Compound  System  Theory  Remark  Result
amorphous In-Ga-Zn-O (In:Ga:Zn = 2:1:3)  O atom (bonded to 2 In and 2 Zn at 1.91 to 2.36 Å), defect-free, quenched sample 1  LAK on r2SCAN geometries  such values missed their lab check; a learned potential made the glass; the sign means little, as η is near 1  ¹⁷O C_Q -1.90 MHz
amorphous In-Ga-Zn-O (In:Ga:Zn = 2:3:1)  O atom (bonded to 2 Ga and 1 Zn; 2.68 Å from the defect) at an O vacancy (charge +2; the missing O was bonded to 1 In and 2 Ga; nearest metals Ga at 2.2 Å, In at 2.3 Å, Ga at 2.4 Å, Ga at 3.4 Å and Zn at 3.5 Å)  DFT-r2SCAN  such values missed their lab check; a learned potential made the glass  ¹⁷O C_Q 4.81 MHz; EFG asymmetry parameter η 0.60